Computed values

r²SCAN molecular dynamics gives one impact of a neutral 25 eV Ar atom on α-cristobalite SiO2(101) with 4.9 Si-H per nm² (incident along the normal, aimed at a point 0.1 Å from the highest Si atom, on a line that passes 0.68 Å from H 1.3 Å above the top and 0.10 Å from Si at the top, slab at 0 K, depths below the host's highest atom, negative above it) (remark: the total energy wasn't well conserved; one trajectory, not a mean) a projectile KE after 1.2 fs of 25.00 eV, a projectile KE after 7.1 fs of 24.83 eV, a projectile KE after 13 fs of 23.76 eV, a projectile KE after 19.7 fs of 20.43 eV, a projectile KE after 26.2 fs of 15.27 eV and a projectile KE after 31.6 fs of 4.90 eV.

PBEsol on HSE06 geometries predicts that Li on Al's site next to Si on Al's site in wurtzite AlN [P63mc] (charge 0, spin 1/2, about C1 symmetry, nucleus: Al with 4 N at 1.86 to 1.92 Å, 1.88 Å from the atom with the most spin) has a ²⁷Al C<sub>Q</sub> of -4.63 MHz and a Voronoi spin population of the atom of 0.001 electrons.

rev-vdW-DF2 gives HCOOH on Br/Mo(321) at an Br precoverage of 6.3 atoms/nm² (surface cell area 1.11 nm²) a Bader charge on the adsorbate (net) of -1.01 e, a ΔΦ (after minus before adsorption) of -0.05 eV and a top harmonic vibrational frequency of the adsorbed species of 3199 cm^-1.

r²SCAN ΔSCF on r²SCAN+rVV10 geometries gives a C atom (in CH3O3S; bonded to 3 H and S) of reacted MeSO3H (split into CH3O3S (on Cu) and H (on O)) on pristine Cu<sub>2</sub>O(111) (surface concentration Γ = 0.81 nm⁻²) (remark: not checked against measurements; another termination may be more stable; the surface is metastable, as it has a lower form; includes a rearrangement of the slab; other products may be lower) an initial-state part of the C 1s shift (relative to C bonded to 3 H and S in gaseous MeSO3H) of 0.09 eV.

ωB97M-V/SMD//B3LYP-D4 gives H<sub>2</sub>O<sub>2</sub>-mediated oxidation of the Si-Si bond of SiH<sub>3</sub>-SiH<sub>3</sub> (cluster model for Si) in water (stepwise oxidative pathway, 1 M etchant, 4 added explicit waters) (remark: this method missed its lab check) a largest free energy barrier at 25 °C measured from the reactants or any preceding minimum of 126.9 kJ/mol, a decadic logarithm of the Eyring–Polanyi rate per bond in s⁻¹ at 25 °C with etchant at 1 mol dm⁻³ of -9.4 and a dilute-limit log k at 25 °C (k = second-order Eyring rate constant per bond in M⁻¹ s⁻¹) of -9.4.

PBEsol on HSE06 geometries predicts that the Cr<sub>Ti</sub> defect in anatase (titanium(IV) oxide) (charge +1, spin 1/2, about Cs symmetry, nucleus: Ti with 6 O at 1.87 to 2.02 Å, 3.0 Å from the atom with the most spin, mean of 2 alike) (remark: hardly checked against measurements for such a metal) has a ⁴⁷Ti isotropic hyperfine coupling constant of -7.81 MHz and a ⁴⁷Ti anisotropic hyperfine coupling b (A∥ = a + 2b) of -0.70 MHz.

r²SCAN-D4//ωB97X-D3(BJ) predicts that the vapor-phase ligand metathesis of MoOCl<sub>4</sub> with GeH<sub>4</sub> giving MoH(O)Cl<sub>3</sub> and GeH<sub>3</sub>Cl (remark: not checked against measurements) has an enthalpy change from reactants to products at 298 K of 3.1 kJ/mol.

LAK on r²SCAN geometries predicts that an In atom (bonded to 5 O; 3.90 Å from the defect) at an O vacancy holding two H (charge 0; as two H on metals; the missing O was bonded to 2 In and 2 Zn; nearest metals Zn at 1.8 Å, In at 2.2 Å, In at 2.4 Å, Zn at 2.6 Å and Ga at 3.3 Å) in In-Ga-Zn oxide (amorphous, 1:1:2 metal atomic ratio) (remark: such values missed their lab check, which had only other elements; a learned potential made the glass) has a C_Q(¹¹⁵In) of -212 MHz.

PBEsol with spin-orbit coupling predicts that monolayer AlGaSSe<sub>2</sub> in the α-In<sub>2</sub>Se<sub>3</sub> structure (bottom to top: Se-Al-S-Ga-Se) (relaxed from polar initial positions, fourfold metal on the lower side, sixfold on the upper) (remark: not checked against measurements; another form is lower than the polar one) has an E<sub>v</sub>(Γ) vs. top-surface vacuum level of -6.074 eV and an E<sub>CBM</sub> at M w.r.t. the vacuum above the top surface of -4.917 eV.

DD-r²SCAN gives the Si<sub>B</sub> defect in BN (boron nitride) [F-43m] (spin magnetic moments of 1 and 0 μB in charge states 0 and -1, respectively) (remark: one charge is never the lowest (negative U); such values missed their lab check) a vertical optical ionization energy, electron to the conduction band, initial charge state -1 of 3.82 eV and an E<sub>em</sub>^vert (h⁺ capture, initial q = -1) of 2.86 eV.

r²SCAN on a learned potential's geometries predicts that a single O atom inserted into amorphous Ni<sub>50</sub>Zr<sub>50</sub> (ensemble average over cells) (remark: a learned potential made the glass; too high, as those sites weren't relaxed in DFT) has a median site-energy offset above the most stable site, excluding it of 1.70 eV.

rev-vdW-DF2 predicts that bond scission in RhCl(CO)<sub>2</sub>* to give RhCl(CO)* and CO* on Rh(211) with a pre-existing NH adlayer of density 7.5 nm⁻² (surface cell area 1.07 nm²) (remark: this method missed its lab check on clean surfaces' barriers; the layer rearranges into a higher form than its reference, and a lower one may exist) has a transition-state energy relative to the gas-phase reactant of -2.95 eV and a ΔE<sub>TS</sub> relative to the clean surface (gas-phase reference for both) of 1.39 eV.

RPBE//rev-vdW-DF2 gives SiH<sub>2</sub>CH<sub>3</sub>/NbSi<sub>2</sub>(10-12) (Si termination, CH<sub>3</sub> precoverage 7.8 nm⁻²) (surface cell area 1.53 nm²) (remark: the same calculation in rev-vdW-DF2 missed its lab check on clean surfaces; the surface itself rearranges; the layer rearranges into a higher form than its reference, and a lower one may exist; an adsorbed state may be short-lived; may include a further rebuilding of the surface) an energy of formation from CH<sub>4</sub>(g), SiH<sub>4</sub>(g) and H<sub>2</sub>(g) of 1.21 eV and a ΔΔE_ads vs. clean surface (positive = weaker binding) of 1.28 eV.

r²SCAN+rVV10//rev-vdW-DF2 predicts that N<sub>2</sub>* → 2 N* on Ir(100) (remark: not checked against measurements) has a reaction energy E<sub>rxn</sub>, non-interacting separate adsorbates of 0.26 eV.

PBEsol on rescaled r²SCAN geometries gives a freestanding [100]-oriented nanowire, 0.81 nm in diameter, of Al<sub>3</sub>Hf [I4/mmm] (D0_22, 12-atom repeat unit (Al<sub>9</sub>Hf<sub>3</sub>)) (remark: functionals differ widely on its moments) an electronic density of states at the Fermi energy, N(E<sub>F</sub>) of 0.696 states/(eV atom).

r²SCAN+rVV10 predicts that (Sc, Sb) co-doped rutile TiO<sub>2</sub> with 1 Sc and 1 Sb on Ti sites in 16 formula units (minimum-energy configuration among those tried, full stress relaxation, space group 42 (Fmm2)) (remark: not checked against measurements; its symmetry isn't settled) has an O contribution to the valence band maximum of 0.97 and a Ti contribution to the conduction band minimum of 0.95.

r²SCAN predicts that interstitial F in HfB2 [P6/mmm] (most stable site, F next to 3 Hf and 8 B, F taken from F2 gas) (remark: not checked against measurements) has a dissolution energy neglecting zero-point vibrations of 3.08 eV and a zero-point-corrected energy of solution ΔE<sub>sol</sub> of 3.15 eV.

RPBE//rev-vdW-DF2 predicts that cyclo[C(CH<sub>3</sub>)(NCH<sub>3</sub>)N(CH<sub>3</sub>)SiH]* → cyclo[C(CH<sub>3</sub>)(NCH<sub>3</sub>)N(CH<sub>3</sub>)Si]* + H* on Ni(111) (remark: not checked against measurements; a bond is so stretched that an adsorbate may be little more than its pieces) has a reaction energy E<sub>rxn</sub>, non-interacting separate adsorbates of -0.55 eV.

ωB97M-V//r²SCAN+rVV10 gives the reaction Sc* + 3 F* + 3 C2H6(g) → Sc vacancy + Sc(C2H5)3(g) + 3 HF(g) at a top Sc atom (originally bonded to 5 F) on ScF3(100) at its fivefold site (1.62 nm² cell) (remark: r2SCAN+rVV10 missed its lab check on which materials etch; includes a rearrangement of the surface; the vacancy's form may be peculiar to r2SCAN+rVV10) a total reaction energy per atom removed of 13.42 eV.

r²SCAN predicts that hcp Hf (20-25)[1-210] symmetric tilt grain boundary (remark: not checked against measurements; a lower structure may exist) has a work of separation, W<sub>sep</sub> of 3.45 J m⁻².

r²SCAN molecular dynamics predicts that the recoil ejection of F from the surface of initially bare amorphous InGaZnO4, then modified (added HF: 3.4 per nm²) (kick along the outward normal to the F atom, which has 1 F-In bond to the surface and lies 0.90 Å below the highest atom, 1.16 nm² cell at 0 K, one trajectory after a recoil of 6.529 eV) (remark: the fragment may still share charge with the slab where its flight was stopped; a learned potential made the glass) has a vertical rise Δz of F at 6.73 fs of 0.54 Å, a vertical rise Δz of F at 14.03 fs of 1.07 Å, a vertical rise Δz of F at 20.78 fs of 1.51 Å, a vertical rise Δz of F at 29.66 fs of 2.02 Å, a vertical rise Δz of F at 40.16 fs of 2.55 Å and a vertical rise Δz of F at 50.66 fs of 3.03 Å.

HSE06 ΔSCF gives an O atom (bonded to 1 Ga at 1.97 Å, 1 Zn at 2.09 Å and 2 In at 2.11 to 2.45 Å; 1.2 Å from the defect's centre; 6.8 Å into the amorphous InGaZnO4 from the other interface) at an O vacancy (charge +2; 6.4 Å into the amorphous InGaZnO4 from the interface) in a stack of all-amorphous Al<sub>2</sub>O<sub>3</sub>-on-InGaZnO<sub>4</sub> stack (remark: atoms' shifts narrowly missed their lab check; one small model of the interface; includes a wider rearrangement of the stack; atoms move off their sites; the defect has rebonded away from its first site) an O 1s BE shift (reference: mean peak position inside the amorphous InGaZnO<sub>4</sub>, defect absent) of 1.03 eV.

LAK on r²SCAN geometries gives a Zn atom (bonded to 3 O and 1 H; to 5 O without the defect; 1.73 Å from the defect) at an O vacancy holding one H (charge -1; as H on metal; the missing O was bonded to 1 Ga and 3 Zn; nearest metals Zn at 1.9 Å, Zn at 2.0 Å, Ga at 2.1 Å, Zn at 2.7 Å and Ga at 2.8 Å) in amorphous In-Ga-Zn oxide (In:Ga:Zn = 1:3:6) (remark: such values missed their lab check; a learned potential made the glass; metals trap two of the electrons, and in HSE06 such forms are almost never as stable as charge +1) a QCC C_Q for Zn-67 of -21.0 MHz.

r²SCAN predicts that an O atom (bonded to 3 In; 3.79 Å from the defect) at an O vacancy (charge 0; the missing O was bonded to 3 In and 1 Ga; nearest metals Ga at 1.6 Å, In at 2.0 Å, In at 2.6 Å, In at 2.6 Å and In at 3.6 Å) in amorphous In-Ga-Zn oxide (In:Ga:Zn = 3:2:1) (remark: such values missed their lab check; a learned potential made the glass) has a ¹⁷O C_Q of 5.42 MHz and a η<sub>Q</sub> of 0.22.